{"compound": "Ru", "space_group": "P6₃/mmc", "system": "randomly placed Ge atoms on Ru sites, concentration of 12.0 per 100 host sites", "method": "DFT (PBEsol)", "D_calc [g/cm^3]": 12.1, "ΔV/V0 vs. the defect-free crystal with equal site count (uncertainty ≥ 0.5 percentage points) [%]": 1.2}
{"compound": "hexagonal GaN", "system": "V_Ga–S_N, q = -1, S = 1/2, approximately C1 symmetry", "method": "PBEsol on HSE06 geometries", "net spin magnetization summed over all Ga sites [electrons]": 0.01, "net spin magnetization summed over all N sites [electrons]": 0.97, "net spin magnetization summed over all S sites [electrons]": 0.01}
{"compound": "monoclinic ZrO₂", "space_group": "P2₁/c", "system": "Be_Zr center, spin state with total moment 1 μB for defect charge -1 and 0 μB for defect charge -2", "method": "DD-r2SCAN", "remark": "it has rearranged away from the named sites; one charge is never the lowest (negative U); such values missed their lab check", "effective vibrational quantum ħΩ at charge -1 along the generalized coordinate Q between charge states -1 and -2 [meV]": 37, "lattice relaxation energy in charge state -2, starting from the relaxed structure of charge state -1 [eV]": 1.50, "Huang–Rhys factor in charge state -2, starting from the geometry of charge state -1": 33, "effective vibrational quantum ħΩ at charge -2 along the generalized coordinate Q between charge states -1 and -2 [meV]": 42, "emission linewidth at 0 K for electron capture by the -1 charge state [eV]": 0.65}
{"compound": "elementary step Al(CH₃)* → Al* + CH₃* on the (100) surface of rhodium", "method": "RPBE//rev-vdW-DF2", "forward activation barrier from the adsorbed reactant [eV]": 0.97}
{"compound": "vitreous GeSe₂", "system": "reaction Se-Se + HBr → Se-Br + H-Se of one molecule with one Se-Se bond, at one 2.34 Å bond picked for a low transition state and for a low product, with the attacked Se bonded to 1 Se and 1 Ge, and the leaving Se to 1 Se and 1 Ge at an angle of 101° to the bond, in the product", "method": "r2SCAN+rVV10", "remark": "a learned potential made the glass", "Bader charge on Se at the site of attack [e]": -0.09, "leaving Se Bader charge [e]": -0.11, "partial charge (Bader) on the molecule's Br [e]": -0.33, "transferred-H Bader charge [e]": -0.02}
{"compound": "Mg diffusion along the Σ17 (410)[001] symmetric tilt grain boundary in fcc Cu", "method": "DFT (PBEsol)", "remark": "the same calculation in r2SCAN missed its lab check", "E_segr vs the solute in its ground-state site in bulk Cu (<0 = bound) [eV]": -1.03}
{"compound": "diamond-cubic Ge", "space_group": "Fd-3m", "system": "N on Ge's site next to Sn on Ge's site, in its lowest form at each charge", "method": "HSE06 hybrid DFT", "Ω_rel at q = 0 [Å3]": -13.2, "dE_f/dε for biaxial strain in the (001) plane, tension positive, q = 0 [meV/%]": 78, "dE_f/dε for uniaxial stress ∥ [110] (ε > 0 in tension, q = 0, min. over orientations) [meV/%]": 37, "rate of change of the formation energy with uniaxial-stress tensile strain along [110], q = 0, highest value over orientations [meV/%]": 39}
{"compound": "hydroxylated monoclinic HfO2(-111), with 2.3 terminal OH and 2.3 bridging OH per nm²", "system": "Si atom (in Br3Si; bonded to 3 Br, and to 2 O of the surface) of reacted SiBr4 (split into Br3Si (on Hf and O) and Br (on Hf)), coverage 0.76 per nm²", "method": "HSE06 ΔSCF on r2SCAN+rVV10 geometries", "remark": "not checked against measurements; other products may be lower", "EB(Si 2p3/2) − EB(Si 2p3/2 of Si bonded to 4 Br in gas-phase SiBr₄) [eV]": -1.47}
{"compound": "Si-site Mo at the symmetric tilt grain boundary with (114) boundary plane and [11̄0] tilt axis in C11b WSi₂", "system": "one solute per 0.82 nm² of GB, occupying the Si site that is most compressed", "method": "r2SCAN meta-GGA", "remark": "not checked against measurements", "E_seg relative to a substitutional site in bulk WSi₂ (negative if bound) [eV]": -1.65}
{"compound": "pristine β-Si₃N₄(0001)", "system": "C atom (bonded to O and Mo, and to N of the surface; one of 2 alike) of intact adsorbed Mo(CO)6, adsorption density 0.67 nm⁻²", "method": "r2SCAN on r2SCAN+rVV10 geometries", "remark": "the surface is metastable, as it has a lower form; at best metastable, as a reacted form is lower; less sure, as electrons probably drifted into a level that the hole pulls down", "C Bader charge (core-hole state, incl. hole charge) [e]": 0.01, "Bader electrons gained by the adsorbate upon core-hole creation (overestimates the charge transfer)": 1.04}
{"compound": "breaking of the Hf-O bond by H₃PO₄(aq) in hafnium silicate modeled as the cluster HfF₃-OSi(OH)₃", "system": "3 extra explicit H2O, [etchant] = 1 M, incoming ligand coordinates to the metal first", "method": "ωB97M-V/SMD//B3LYP-D4", "remark": "this method missed its lab check; the metal has fewer neighbors than in many solids, so may react far more easily than its film; the metal may hold too few waters; ωB97M-V's barriers on metals are below measured ones; forms with a further bridge, which can be much lower, were left out", "free energy of activation ΔG_act (25 °C, max. rise from reactants or any prior minimum) [kJ mol⁻¹]": 35.8, "lg(k/s⁻¹) per bond from Eyring theory at 25 °C and c(etchant) = 1 mol/L": 6.5}
{"compound": "interstitial H in amorphous In-Sn oxide (In:Sn = 1:1)", "system": "mean over sites", "method": "HSE06 hybrid DFT", "remark": "a learned potential made the glass; probably too shallow; leaves out levels buried in the valence band, so may be too shallow", "filled Kohn-Sham level of H relative to the conduction band minimum, charge -1 [eV]": -1.68}
{"compound": "amorphous In-Zn mixed oxide with a molar In-to-Zn ratio of 1:1", "system": "Zn atom (bonded to 4 O; 3.26 Å from the defect) at an O vacancy (charge 0; the missing O was bonded to 4 In; nearest metals In at 1.4 Å, In at 2.0 Å, In at 2.4 Å, In at 2.5 Å and Zn at 3.3 Å)", "method": "HSE06 on r2SCAN geometries", "remark": "such values missed their lab check; a learned potential made the glass", "⁶⁷Zn C_Q [MHz]": 17.0}
{"compound": "Zn 4-atom cluster on α-cristobalite SiO₂(101) with 4.9 F per square nanometre", "system": "most stable structure located, not reacted with the substrate", "method": "r2SCAN+rVV10", "remark": "this method missed its lab check", "energy released per atom when isolated adatoms aggregate into the cluster (positive if exothermic) [eV]": 0.30, "energy required to detach a single atom from the cluster onto the bare surface as an isolated adatom [eV]": 0.80, "formation energy per atom relative to the bulk metal [eV]": 1.25, "Eb = (E_slab + n E_atom − E_cluster/slab)/n [eV]": 0.43, "E_2 + E_2 − EN (adsorbed clusters, N the total number of atoms) [eV]": 1.04}
{"compound": "vacant O site in amorphous In–Al–Zn oxide (In:Al:Zn = 3:1:2)", "system": "mean of the values at the individual sites", "method": "HSE06 hybrid DFT", "remark": "a learned potential made the glass; not checked against measurements; the RPA puts such levels lower in energy; some of its traps are shallow in r2SCAN, and may ionise in a larger cell", "trap depth Ec − Et (2+/0) [eV]": -0.27, "(+2/0) charge transition level below the conduction band minimum, after any downhill hop in each charge state [eV]": -0.44, "trap depth of ε(+2/0) below the CBM, no hop between the two charge states [eV]": -0.06}
{"compound": "Si", "space_group": "P63/mmc", "system": "N on Si's site at the I3 (T2) stacking fault on (0001), charge +1", "method": "r2SCAN (VASP)", "remark": "not checked against measurements", "E_seg at the site nearest the fault plane, negative for binding [eV]": -0.030, "segregation energy at the lowest-energy site near the fault (negative = bound) [eV]": -0.032}
{"compound": "corundum (Al₂O₃)", "system": "Re_Al center, charge -2, atom: O with 3 Al at 1.77 to 1.90 Å and 1 Re at 2.16 Å, 2.2 Å from the defect", "method": "r2SCAN meta-GGA", "ground-state Bader charge of O [e]": -1.61, "Bader charge difference Δq of O (defective minus pristine crystal) [e]": 0.06}
{"compound": "2H-AlN", "system": "Zr_Al–B_Al, charge -1, spin 1, about Cs symmetry, nucleus: N with 4 Al at 1.87 to 1.91 Å, 3.74 Å from the atom with the most spin, mean of 2 alike", "method": "HSE06 hybrid DFT", "remark": "sensitive to the k-mesh", "¹⁴N A-tensor eigenvalue of smallest magnitude [MHz]": 9.66, "nitrogen-14 hyperfine interaction tensor eigenvalue with the middle absolute value [MHz]": 9.73, "largest-magnitude principal value of the ¹⁴N hyperfine tensor [MHz]": 11.9, "core-polarization contribution to the ¹⁴N isotropic hyperfine coupling constant [MHz]": -0.45}
{"compound": "Ru(C2H5C5H4)2 on clean tungsten (110)", "system": "molecular adsorption, coverage 0.88 nm⁻²", "method": "r2SCAN+rVV10", "remark": "partly dissociated, with a bond stretched by over 18%", "surface deformation energy [eV]": 0.37}
{"compound": "low-density amorphous InGaZnO₄ (5.24 g/cm³)", "system": "In atom (bonded to 5 O; to 6 O without the defect; 2.57 Å from the defect) at an O vacancy (charge +2; the missing O was bonded to 1 In and 2 Ga; nearest metals Ga at 2.0 Å, In at 2.6 Å, Zn at 2.8 Å, Ga at 2.8 Å and Ga at 3.2 Å)", "method": "LAK on r2SCAN geometries", "remark": "such values missed their lab check, which had only other elements; a learned potential made the glass; includes a lasting rearrangement of the glass", "¹¹⁵In quadrupolar coupling constant C_Q [MHz]": 157}
{"compound": "the reaction CH3OH* → CH3* + OH* on Mo(110) precovered with 2.3 (Cp) per nm²", "system": "1.75 nm² cell", "method": "harmonic transition-state theory on rev-vdW-DF2", "remark": "this method missed its lab check on clean surfaces' barriers", "log₁₀ of the forward rate constant kf (s⁻¹) at 200 °C": 4.6, "log₁₀ of the forward rate constant kf (s⁻¹) at 300 °C": 6.3, "log₁₀ of the forward rate constant kf (s⁻¹) at 400 °C": 7.5, "base-10 logarithm of the per-site reverse rate constant in s⁻¹ at 300 °C and unit coverages": -11.1}
{"compound": "bixbyite Y₂O₃", "system": "Ge_Y–Ge_Y, charge +1, spin 1/2, on the Y site with 6 O at a mean 2.28 Å and the Y site with 6 O at a mean 2.28 Å, about C1 symmetry, nucleus: O with 3 Y at 2.17 to 2.23 Å, 2.59 Å from the atom with the most spin", "method": "HSE06 hybrid DFT", "remark": "this charge is never the stable one", "¹⁷O HFC principal value Aii (lowest in magnitude) [MHz]": -30.3, "¹⁷O HFC principal value Aii (second largest in magnitude) [MHz]": -30.4, "principal component of A(¹⁷O) with the largest absolute value [MHz]": -58.7, "core-polarization contribution to the ¹⁷O isotropic hyperfine coupling constant [MHz]": 7.36}
{"compound": "a-HfO₂ on a-InGaZn₄O₇", "system": "Ga atom (bonded to 4 O at 1.83 to 1.94 Å; 2.8 Å from the defect's centre; 4.4 Å into the amorphous InGaZn4O7 from the interface) at an O vacancy (charge +2; 2.7 Å into the amorphous InGaZn4O7 from the interface) in a stack", "method": "PBEsol ΔSCF on HSE06 geometries", "remark": "atoms' shifts narrowly missed their lab check; one small model of the interface; includes a wider rearrangement of the stack", "EB(Ga 2p, with defect) − EB(Ga 2p, same atom without defect) [eV]": 0.23, "Ga 2p binding-energy shift excluding final-state screening, vs. the same atom with no defect [eV]": 0.28, "contribution of final-state screening to the gallium 2p XPS shift compared with the same atom without the defect [eV]": -0.05}
{"compound": "bis(cyclopentadienyl)magnesium adsorbed on a bare Al(111) slab", "system": "molecular adsorption, coverage 0.91 nm⁻²", "method": "r2SCAN+rVV10", "remark": "some Bader basins are ill defined", "net QTAIM charge of the adsorbate [e]": -0.01}